zinc-blende CdS (space group F-43m), Gd substituting for Cd, 1 in 16 | PBEsol | lattice constant a: 5.866 Å | average nearest-neighbor distance at the 4-coordinate dopant site: 2.644 Å | per-atom volume change ΔV/V0: 2.173 %
CuAg4Au3Al (space group Cm) | PBEsol | theoretical energy gap: 0.00 eV
hexagonal SrHOBr (space group P63mc, #186), N_O defect, 1 in 8 | PBEsol | total spin moment ms of the cell: 1 μ_B
trigonal Mg3RhCu2 (space group P-3m1, #164), neutral O_i defect, 36-atom cell | r²SCAN+D3(BJ)-ATM | D(E) averaged from about 0.4 eV below to about 0.4 eV above EF: 0.362 states/eV per atom